Calculated properties

Task: estimate the r²SCAN result for InBSb2 (P-4m2) (+1.5% uniaxial strain along [001]).
Answer: average Poisson strain -0.476 %

Q: What does PBEsol give for TaSiCSn (P3m1)?
A: The ΔH_f is 0.54 eV/atom.